Sr2AlVO5 (space group Ima2, no. 46) was studied in r2SCAN+U, where its Sr-projected mean phonon frequency equals 147 1/cm, its Al-projected mean phonon frequency equals 488 1/cm, its V-projected mean phonon frequency equals 288 1/cm and its O-projected mean phonon frequency equals 419 1/cm.
IGZO (ZnInGaO4) (space group Cmcm, no. 63) (at a temperature of 600 K) was studied in r²SCAN, where its lattice component of thermal conductivity (κl) equals 8.6 W/mK, its lattice contribution to thermal conductivity in the isotopically pure limit equals 8.6 W/mK, its lattice thermal conductivity at a grain size of 100 nm equals 6.0 W/mK, its phononic thermal diffusivity equals 2.6 mm²/s, its CV per unit volume equals 3.24 MJ/(m³ K) and its anharmonic linewidth/frequency (heat-capacity-weighted, %) equals 3.8.
shandite-type Ni3In2Se2 was studied in r²SCAN, where its Drude plasma energy equals 3.2 eV, its vF,rms equals 0.35 ×10⁶ m/s, its electron–phonon coupling-weighted log-average phonon energy ħω_log equals 13 meV, its λ-weighted rms phonon frequency √⟨ω²⟩ equals 17 meV, its Eliashberg function moment 2∫ω α²F(ω) dω equals 94 meV² and its phonon energy ħω where cumulative λ(ω) reaches λ/2 equals 11 meV.
Sc2AsTe (space group R-3m, no. 166) was studied in PBEsol + spin-orbit coupling, where its temperature coefficient of resistivity at 300 K equals 0.37 % per K, its electrical resistivity at 77 K equals 3.0 micro-ohm cm, its resistivity of a 8 nm nanowire along the most favorable of the three axes at 300 K equals 35 micro-ohm cm, its 300 K current-weighted mean free path of conduction electrons equals 8.1 nm, its Drude scattering time τ at 300 K equals 15 fs and its Wiedemann–Franz estimate of κe at T = 300 K equals 33 W/mK.
Mg2Ti3O8 (space group C2/m, no. 12) was studied in r²SCAN, where its ωLO,max equals 773 1/cm.
Within r²SCAN, BaNd2PdO5 (space group P4/mbm, no. 127) is found to have a Ba-projected mean phonon frequency of 88 1/cm, a Nd-projected mean phonon frequency of 146 1/cm, a Pd-projected mean phonon frequency of 209 1/cm and an O-projected mean phonon frequency of 368 1/cm.
Negative charge carriers (e⁻) in Li2PtH2 (space group Immm, no. 71) was studied in r2SCAN + spin-orbit coupling (remark: The undoped crystal's own electrons and holes change the coefficient by 10 μV/K or more up to 10²¹ per cm³ at 300 K, up to 10²¹ at 600 K and up to 10²¹ at 900 K, and the second set's often at heavier doping and lower temperature too. Those values, of which some even have their sign reversed, hang on the overlap, and on giving electrons and holes the same relaxation time. r2SCAN can close a real gap. HSE06 gives these bands no gap), where its S at carrier concentration 1e+18 cm⁻³ and T = 900 K equals 14 uV/K, its S at carrier concentration 1e+19 cm⁻³ and T = 900 K equals 14 uV/K, its S at carrier concentration 1e+20 cm⁻³ and T = 900 K equals 14 uV/K and its S at carrier concentration 1e+21 cm⁻³ and T = 900 K equals 10 uV/K.
Within r²SCAN, Ca2CuRuO6 (space group P21/c, no. 14) (at a temperature of 300 K) is found to have a frequency ω at which the normalized cumulative κL of 100 nm grains reaches 50% of 91 1/cm and a frequency ω at which the normalized cumulative κL of 100 nm grains reaches 90% of 225 1/cm.
CsTiBr3 (space group C2/m, no. 12) (at a temperature of 300 K) was studied in r2SCAN+U+rVV10, where its κ_lat (a axis) equals 0.44 W/mK, its κL along b equals 0.47 W/mK and its lattice part of the thermal conductivity along c equals 1.6 W/mK.
Within r²SCAN, TaIrGa (space group P-62m, no. 189) is found to have a Drude plasma energy of 3.2 eV, a vF,rms of 0.42 ×10⁶ m/s, a D(EF) including both spins of 0.34 per eV per atom, an electron–phonon mass-enhancement parameter λ of 0.52, a λtr of 0.61 and an energy below which phonons contribute 50% of the transport coupling constant λtr of 14 meV.
Within r2SCAN + spin-orbit coupling, hole-type charge carriers in InGaS3 (space group Cmc21, no. 36) is found to have a S at carrier concentration 1e+18 cm⁻³ and T = 900 K of 797 uV/K, a S at carrier concentration 1e+19 cm⁻³ and T = 900 K of 599 uV/K, a S at carrier concentration 1e+20 cm⁻³ and T = 900 K of 401 uV/K and a S at carrier concentration 1e+21 cm⁻³ and T = 900 K of 210 uV/K.
Nd3GaO6 (space group Cmc21, no. 36) was studied in r²SCAN, where its one-dimensional r.m.s. amplitude of vibration of neodymium atoms at 0 K equals 0.031 Å, its one-dimensional r.m.s. amplitude of vibration of gallium atoms at 0 K equals 0.037 Å and its one-dimensional r.m.s. amplitude of vibration of oxygen atoms at 0 K equals 0.056 Å.
Within r2SCAN and r2SCAN+rVV10, Ga2Se5 (space group I4/m) is found to have an ωLO,max of 271 1/cm.
Mo2SeS3 (space group P-6m2, no. 187) (at a temperature of 600 K) was studied in r2SCAN+rVV10, where its κL along a in a single 100 nm grain equals 24 W/mK, its lattice thermal conductivity along the b axis within a single 100 nm grain equals 24 W/mK and its intragranular κ_lat along the c axis (grain size 100 nm) equals 0.32 W/mK.
silver zinc iodide (Ag2ZnI4) (space group Pmn21, no. 31) was studied in r2SCAN+rVV10 and r2SCAN (remark: signs depend on the cell's orientation), where its d15 equals 19.3 pC/N, its d24 equals 20.6 pC/N, its d31 equals 10.7 pC/N, its d32 equals 2.6 pC/N and its d33 equals -8.9 pC/N.
LiSr4B3N6 (space group Im-3m, no. 229) was studied in r²SCAN (remark: has imaginary modes; without LO-TO splitting), where its highest phonon wavenumber at q = 0 (without LO–TO splitting) equals 1699 1/cm.